Calculated properties

formula	system	functional	remark	molecular adsorption energy (negative if bound) [eV]
bare TiN(100)	(ethylcyclopentadienyl)(pyrrolyl)ruthenium adsorbed on a full inhibitor layer of aniline (bound by aniline → C6H6N* + ½ H2; 4.5 per nm²), less one molecule per cell,, 1.78 nm² cell	r2SCAN+rVV10	not checked against measurements	-0.62
bare W(110)	H2O adsorbed on a full inhibitor layer of butylamine (bound by BuNH2 → C4H10N* + ½ H2; 6.1 per nm²), 1.48 nm² cell	rev-vdW-DF2//r2SCAN+rVV10	r2SCAN+rVV10 missed its lab check on layers' densities and losses	-0.10
clean Cu(111) surface	bis(N,N'-diisopropylacetamidinato)manganese adsorbed, supercell area of 1.48 nm²	optB88-vdW//r2SCAN+rVV10	not checked against measurements; crowded by its periodic images; the adsorbed molecule has a nearly broken bond	-2.19
amorphous SiO<sub>2</sub> film surface with an areal OH density of 4.1/nm²	tricarbonyl(trimethylenemethane)ruthenium adsorbed on a full inhibitor layer of (dimethylamino)dimethyl(3,3,3-trifluoropropyl)silane (bound by SiMe2(C2H4CF3)(NMe2) + H* → SiC5H10F3* + C2H7N; 2.1 per nm²), less one molecule per cell,, supercell area of 1.45 nm²	optB88-vdW//r2SCAN+rVV10	not checked against measurements; one patch of a glass that a learned potential made; the slab has a lower form	-0.93
dimerized Si(100)-(2×1) slab bearing one OH per dimer along one side of the row and one H per dimer along the other	tricarbonyl(2,3-dimethylbutadiene)ruthenium adsorbed, supercell area of 1.18 nm²	r2SCAN+rVV10	not checked against measurements	-0.70
amorphous HfO2 with 6.7 OH per nm²	Hf(NO3)4 adsorbed on a full inhibitor layer of butanethiol (bound by BuSH + OH* → C4H9S* + H2O; 3.3 per nm²), 1.19 nm² cell	rev-vdW-DF2//r2SCAN+rVV10	not checked against measurements; includes a rearrangement of the surface; one patch of a glass that a learned potential made	-0.95
H-covered Ru(0001) (1 ML, fcc sites)	tricarbonyl(trimethylenemethane)ruthenium adsorbed, supercell area of 1.01 nm²	r2SCAN+rVV10	not checked against measurements	-0.53
clean Mo(110) surface	MoO2Cl2 adsorbed on a full inhibitor layer of (dimethylamino)dimethyl(3,3,3-trifluoropropyl)silane (bound by SiMe2(C2H4CF3)(NMe2) → SiC7H15NF3* + ½ H2; 2.0 per nm²), supercell area of 1.54 nm²	r2SCAN+rVV10	not checked against measurements; the adsorbed precursor is ionized, so this holds only at about one per cell	-0.85
amorphous Al<sub>2</sub>O<sub>3</sub> film surface with an areal OH density of 7.2/nm²	Mo(CO)6 adsorbed on a full inhibitor layer of octylphosphonic acid (bound by OctPO3H2 → OctPO3H2*; 4.5 per nm²), supercell area of 1.11 nm²	rev-vdW-DF2//r2SCAN+rVV10	not checked against measurements; one patch of a glass that a learned potential made; the reference layer relaxed to a lower form; the slab has a lower form	-0.43
bare cubic TaN(100), distorted	MoO2Cl2 adsorbed on a full inhibitor layer of pyridine (bound by pyridine → C5H4N* + ½ H2; 5.2 per nm²), less one molecule per cell,, 1.54 nm² cell	rev-vdW-DF2//r2SCAN+rVV10	not checked against measurements; its electronic state is in doubt; the ideal slab's distortion is peculiar to this cell	-3.04